Simulation summary

an additional tin atom in an amorphous SiOCN matrix containing 11% hydrogen (charge +2, mean over cells' lowest sites) was studied in r²SCAN (remark: the glass is a bond-switching model), where its Bader charge of Sn equals 1.51 e and its net spin moment equals 0.0 μB.

rock salt ZnO with S on 2.08% of the anion sites (stress-free, Zn48O47S cell) was studied in r²SCAN+rVV10 (remark: not checked against measurements), where its lattice constant a equals 4.273 Å.

Ta(NtBu)(NEt2)3 adsorbed on bare Ti(0001) (coverage 0.64 per nm², intact) was studied in vdW-DF2 (remark: the same calculation in r2SCAN+rVV10 missed its lab check; at best metastable, as a reacted form is lower in r2SCAN+rVV10), where its adsorption energy (negative if bound) equals -0.96 eV.

Within RPBE at r²SCAN's lattice, the Si(La)-Y(La) complex in hexagonal La2O3 [P-3m1] (charge +1, C1 but nearly Cs symmetry) is found to have a mean distance from Si to 4 O neighbours (for the defect's Si) of 1.671 Å.

Within RPBE on rescaled r²SCAN geometries, an extra F atom in amorphous Ti47N33O20 (mean over cells, without zero-point energy) (remark: not checked against measurements; the glass itself settled at a saddle, which makes this unsure; a cell of the glass isn't fully settled; the settled glass's own saddles weren't calculated, which makes the barrier unsure; for H in metallic glasses such barriers are mostly above the measured ones; a learned potential made the glass) is found to have an activation energy of permeation (per atom, from F2 gas) of -1.90 eV.

A C atom (bonded to H, N and C; one of 2 alike) of intact adsorbed pyridine on hydroxylated α-Al2O3(1-102), with 4.1 terminal OH and 4.1 bridging OH per nm² (coverage 0.82 per nm²) was studied in r²SCAN on r²SCAN+rVV10 geometries, where its Bader charge of C (ground state) equals 0.53 e, its Bader charge of C (with the core hole, counting its charge) equals -0.68 e, its adsorbate's gain of Bader electrons with the core hole (which overstates the charge transfer) equals 0.13 and its range of the initial-state C 1s shifts over the like atoms (highest less lowest) equals 0.12 eV.

An O atom (bonded to O, and to W of the surface) of intact adsorbed O2 on adsorbate-free W(110) (coverage 0.88 per nm²) was studied in r²SCAN ΔSCF on r²SCAN+rVV10 geometries (remark: its lab check passed, but had no case like this; at best metastable, as a reacted form is lower), where its core-level O 1s binding energy (from the Fermi level, calibrated to one measured line) equals 532.43 eV.

A neutral O atom on As's site in (2×2) reconstruction of clean GaAs(111)B (1.66 nm² cell) was studied in r²SCAN+rVV10 (remark: includes a rearrangement of the surface), where its mean length of the O atom's bonds to the host (in the top atomic layer (a threefold site)) equals 1.96 Å and its mean length of the O atom's bonds to the host (in the third atomic layer) equals 2.12 Å.

Within LAK on r²SCAN geometries, a Zn atom (bonded to 4 O; 3.80 Å from the defect) at an O vacancy holding one H (charge -1; as H on metal; the missing O was bonded to 1 In, 1 Ga and 2 Zn; nearest metals Zn at 1.5 Å, Ga at 1.7 Å, Zn at 2.0 Å, In at 2.6 Å and Ga at 3.5 Å) in amorphous InGaZnO_x (In/Ga/Zn molar ratio 1/3/6) (remark: such values missed their lab check; a learned potential made the glass; metals trap two of the electrons, and in HSE06 such forms are almost never as stable as charge +1) is found to have a quadrupole coupling C_Q of ⁶⁷Zn of 16.9 MHz.

(Si, Ce) co-doped monoclinic Hf0.5Zr0.5O2 (P21/c) with 6.25% Si and 6.25% Ce on the cation sites (stress-free, one quasi-random Hf14Zr14Si2Ce2O64 cell) was studied in r²SCAN+rVV10 (remark: the monoclinic phase is strongly distorted), where its density equals 7.609 g/cm³ and its effective polar phonon frequency equals 338 cm-1.

the gas-phase reaction Hf(N(CH3)2)4 + Si(NH2)4 → Hf(N(CH3)2)3(NH2) + Si(NH2)3(N(CH3)2) (second reactant: a molecular model of an amino group; surface modeled: silicon nitride) was studied in PW6B95-D3(BJ)//ωB97X-D3(BJ) (remark: not checked against measurements), where its reaction enthalpy at 298 K equals 7.8 kJ/mol.

A Zn atom (neighbours O at 1.95, 2.00, 2.05, 2.13 and 2.26 Å; nearest metal Zn at 2.95 Å) in gallium zinc oxide (amorphous, 1 Ga per 2 Zn) (defect-free, quenched sample 4) was studied in r²SCAN ΔSCF (remark: not checked against measurements; a learned potential made the glass), where its core-level Zn 2p binding-energy shift (relative to its element's mean in the defect-free film) equals -0.14 eV.